formula; space group; system; functional; remark; result
RbK4CuSb2; R-3m; neutral O interstitial, 32-atom cell, from the pure elements; DFT-r2SCAN; -; formation energy -2.3 eV
ordered Cd0.2Zn0.8Se0.2Te0.8(100) surface; Imm2; film thickness 4.3 Å; HSEsol; -; computed smallest direct gap 3.088 eV
Cr4VTe8; P-3m1; Bi substituting for Te (3-fold site), 1 in 16; DFT (LDA); doubtful; net spin moment of the cell 26.29 μB
AuAgIn; I4mm; (100) surface, 10.7 Å film; DFT-r2SCAN; -; density of states within about 0.2 eV of the Fermi level 0.295 states/eV per atom
Hf5Zr2C3N4; Cm; titanium on the zirconium site (Ti_Zr) (next to 3 C and 3 N), substituted fraction x = 1/6; DFT-HSE06; doubtful: it includes the strain energy of another functional's geometry; substitution energy 0.5 eV
orthorhombic SiSe2; Ibam; vanadium on the silicon site, substituted fraction x = 1/12; r2SCAN+D3(BJ); -; substitution energy -0.3 eV
Cs5HF4; I4/m; -; DFT-r2SCAN; -; formation energy -2.3 eV/atom
ordered In2SSe1.5Te0.5; -; neutral selenium vacancy (V_Se) (site 2 of 3) in a sheet, supercell of 20 atoms; DFT-HSE06; doubtful; electron affinity 5.3 eV
ordered Ga0.6Al0.4As0.4Sb0.6; I-4m2; -; DFT-PBEsol; -; "elastic constant C33 88.71 GPa; elastic constant C44 41.81 GPa; Poisson's ratio (Hill average) 0.260; Vickers hardness (empirical estimate) 5.066 GPa; longitudinal speed of sound in a polycrystal 4.590 km/s; transverse speed of sound in a polycrystal 2.615 km/s"
Ca2GaGeAs; P21/m; -; HSE12; -; computed smallest direct gap 1.188 eV
TiNb; -; (110) film, about 10 Å thick, with Ga for the outermost Nb; DFT-r2SCAN; -; computed band gap 0.0 eV
K2NiF4-type Ca2SiO4(001) surface; I4/mmm; film thickness 5.8 Å; rigid-ion Morse (force field); -; surface energy 1.0 J/m2
Ni2Ga2Al; P-3m1; -; DFT-PBEsol; -; computed band gap 0.0 eV
UPTe(100) surface; I4/mmm; film thickness 6.0 Å; DFT-HSE06; -; computed band gap 0.0 eV
Sr2AlPbBi4; Pmma; -; DFT (LDA); doubtful: it includes the strain energy of another functional's geometry; formation energy -0.4 eV/atom
ordered Mg0.25Zn0.75Pd; P4/mmm; -; mBEEF; -; density of states within about 0.4 eV of the Fermi level 0.242 states/eV per atom